Simulation summary

Formula, Space group, Functional, Result
orthorhombic NpFeY2O8, "Cmmm, orthorhombic", r2SCAN+U, energy above the ground-state hull 123 meV per atom; ρ_calc 6.05 g/cm³; formation energy with SOC -3.004 eV/atom
hexagonal Au2Ag7, "P-62m, hexagonal", r2SCAN, resistivity–mean free path product along the worst axis 11.5 ×10⁻¹⁶ Ω m²
orthorhombic Au5Ag2Sb, "Cmmm, orthorhombic", r2SCAN, "bare Drude plasma energy 5.51 eV; minimum principal-axis bare plasma energy ħω_p,min 5.36 eV; localised surface plasmon Q factor (−ε1/ε2) for 633 nm light 1.2; solar absorptance at zero transmittance 26 %; luminous transmittance T_lum for a 10 nm thin film 31 %; width of the hyperbolic region 0.00 eV"
monoclinic YPb2SbO6, "C2/c, monoclinic", HSE06, computed band-gap energy 4.0 eV
C10H6Br4Cl2CuN2, C2/c, r2SCAN+rVV10, nearest-neighbour bond length d(C–H) 1.08 Å; nearest-neighbour bond length d(C–N) 1.33 Å; shortest C–C distance 1.38 Å; nearest-neighbour bond length d(C–Br) 1.88 Å; nearest-neighbour bond length d(Cu–N) 2.00 Å; nearest-neighbour bond length d(Cu–Cl) 2.25 Å
monoclinic C5H4N4O, "P21/c, monoclinic", r2SCAN+rVV10, electron effective mass along c 1.8 m_e; electron effective mass m* parallel to the reciprocal axis a* 7.2 m_e; electron effective mass along the b axis 32 m_e
rhombohedral Np3LiRb3Se8, "R-3m, rhombohedral", r2SCAN+rVV10, ΔHf -1.6 eV/atom
monoclinic PbTlO2Br, "P21/m, monoclinic", r2SCAN+rVV10, ΔHf -1.0 eV/atom
Mg30ZnMnO32, P4/mmm, r2SCAN+U, nearest-neighbour bond length d(Mg–O) 2.05 Å; nearest-neighbour bond length d(Zn–O) 2.07 Å; nearest-neighbour bond length d(Mn–O) 2.15 Å
triclinic RbNTeO3F4, "P-1, triclinic", r2SCAN, average volume of rubidium atoms by Bader partitioning 25.9 Å^3; average volume of nitrogen atoms by Bader partitioning 5.5 Å^3; average volume of tellurium atoms by Bader partitioning 15.8 Å^3; average volume of oxygen atoms by Bader partitioning 15.3 Å^3; average volume of fluorine atoms by Bader partitioning 15.6 Å^3
orthorhombic Ag5Mg7La, "Imm2, orthorhombic", r2SCAN, average volume of lanthanum atoms by Bader partitioning 26.9 Å^3; average volume of magnesium atoms by Bader partitioning 10.3 Å^3; average volume of silver atoms by Bader partitioning 33.9 Å^3
trigonal Hf4CNS2, "P-3m1, trigonal", r2SCAN, ΔHf -1.6 eV/atom
CsAc(SO4)2, P21/m, r2SCAN, EFG tensor eigenvalue Vzz for Cs -4.18 ×10²¹ V/m²; Cs quadrupolar asymmetry parameter ηQ 0.13; Cs NQCC (absolute value) 0.347 MHz; position of the highest-frequency peak in the cesium NQR spectrum 0.074 MHz; EFG tensor eigenvalue Vzz for Ac -22.8 ×10²¹ V/m²; Ac quadrupolar asymmetry parameter ηQ 0.75
orthorhombic PbB5O7F3, "Cmc21, orthorhombic", r2SCAN, VB1–VB2 splitting 0.07 eV
La(H2PO2)3, P-1, r2SCAN, EFG tensor eigenvalue Vzz for La -7.12 ×10²¹ V/m²; La quadrupolar asymmetry parameter ηQ 0.96; La NQCC (absolute value) 35.5 MHz; position of the highest-frequency peak in the lanthanum NQR spectrum 6.84 MHz
La8RuPd2C, P2/m, r2SCAN, per-atom electron population of the occupied Pd(4d) states 9.2; DOS-weighted average of E − EF over occupied Pd 4d states -3.82 eV; per-atom electron population of the occupied C(2p) states 3.1; DOS-weighted average of E − EF over occupied C 2p states -1.93 eV
Na3AgH4, Pmn21, r2SCAN shifted to the HSE06 gap, "direct absorption onset at α = 1 μm⁻¹ 3.96 eV; computed absorption onset energy minus bandgap 0.42 eV; direct absorption onset at α = 10 μm⁻¹ 4.15 eV; direct-transition absorption coefficient α(589 nm) 0.00 per μm; ideal solar cell efficiency η (thickness L = 0.5 μm, direct absorption) 0.2 %"
tetragonal Ga4CuIr3Sr2, "P-4m2, tetragonal", r2SCAN, Cu NQCC (absolute value) 29.7 MHz; position of the highest-frequency peak in the copper NQR spectrum 14.9 MHz
triclinic Ge13Si16P3, "P1, triclinic", r2SCAN, orbital-resolved DOS at EF for Ge 4s (eV⁻¹ per Ge atom) 0.069; orbital-resolved DOS at EF for Ge 4p (eV⁻¹ per Ge atom) 0.12; orbital-resolved DOS at EF for Si 3p (eV⁻¹ per Si atom) 0.14; orbital-resolved DOS at EF for P 3p (eV⁻¹ per P atom) 0.17
trigonal Al2Pd4Sc3, "P-3m1, trigonal", r2SCAN, real relative permittivity (n² − k²) at 633 nm -3.7; imaginary part of the dielectric function at 633 nm 11
Ni15O28, P-1, r2SCAN+U, hole effective mass at 6° from the c axis 3.1 m_e; mh* along a 14 m_e; effective mass of holes at 5° to the ac-plane normal 42 m_e
monoclinic WCuRbS4, "P21/m, monoclinic", r2SCAN+rVV10, electron effective mass along a direction 20° from [100] 1.2 m_e; electron effective mass along an axis tilted 4 degrees from [101] 1.5 m_e; electron effective mass along the b axis 4.8 m_e
Sn3Se2Cl2, C2/m, r2SCAN+rVV10, volume 28 Å³ per atom
orthorhombic NiSc3Si2, "Pnma, orthorhombic", r2SCAN, "bare Drude plasma energy 1.80 eV; minimum principal-axis bare plasma energy ħω_p,min 1.45 eV; lowest bulk plasmon energy 15.64 eV; localised surface plasmon Q factor (−ε1/ε2) for 633 nm light 0.02; solar absorptance at zero transmittance 47 %; luminous transmittance T_lum for a 10 nm thin film 31 %"